## NaBeAs [P6₃/mmc], started as P63mc
PBE results
energy relative to the P63/mmc structure: -0.06 meV/atom

## BN [F4̄3m]
LDA results
energy relative to the P63/mmc structure: -65.56 meV/atom

## C [R-3m], started as R-3m (form 2)
LDA results
energy relative to the P63/mmc structure: 5.64 meV/atom

## α-NaS [P6̄2m]
LDA results
remark: doubtful: it includes the strain energy of another functional's geometry
energy relative to the P63/mmc structure: -0.09 meV/atom

## Sn [P4₃2₁2]
PBE results
remark: doubtful
energy relative to the P63/mmc structure: 54.47 meV/atom

## FeTe [F4̄3m]
SevenNet-0 (machine-learned potential) results
remark: not the ground state
energy relative to the P63/mmc structure: 249.0 meV/atom

## AlN [Fm3̄m]
revPBE results
remark: doubtful: it includes the strain energy of another functional's geometry
energy relative to the P63/mmc structure: 63.78 meV/atom

## AlB2-type MoB₂
SCAN results
remark: doubtful: it includes the strain energy of another functional's geometry
energy relative to the P63/mmc structure: 169.2 meV/atom

## tetragonal SrTiO₃
LDA (VWN) results
remark: doubtful: it includes the strain energy of another functional's geometry
energy relative to the P63/mmc structure: -56.71 meV/atom

## CuS [Fm-3m]
r2SCAN results
remark: doubtful: it includes the strain energy of another functional's geometry
energy relative to the P63/mmc structure: 119.9 meV/atom

## VN [P6₃/mmc], started as NiAs type
LDA results
remark: doubtful: it includes the strain energy of another functional's geometry
energy relative to the P63/mmc structure: 43.43 meV/atom

## rock-salt HfN [Fm-3m]
PET-OMAD-S (machine-learned potential) results
energy relative to the P63/mmc structure: -28.30 meV/atom

## B1-MoN [Fm-3m]
PET-OMAD-S (machine-learned potential) results
remark: doubtful: it includes the strain energy of another functional's geometry
energy relative to the P63/mmc structure: 384.6 meV/atom

## CuSe [Fm3̄m]
PBEsol+D3(BJ) results
remark: doubtful: it includes the strain energy of another functional's geometry
energy relative to the P63/mmc structure: -130.2 meV/atom

## fluorite SiO₂
PBE results
energy relative to the P63/mmc structure: 1261 meV/atom

## ZnS [P3m1]
LDA results
remark: doubtful: it includes the strain energy of another functional's geometry
energy relative to the P63/mmc structure: 69.73 meV/atom